First-principles data

Compound & Symmetry & Case & Functional & Calculated absorption onset relative to the band gap [eV] & Index of refraction n for 589 nm light & Birefringence at 589 nm \\
\hline
K₂O₂Zn & Ibam & gap: HSE06, wavelength: 589, thickness: 500 & an independent-particle absorption spectrum (r²SCAN, shifted to HSE06's gap) & 0.08 & 1.77 & 0.071 \\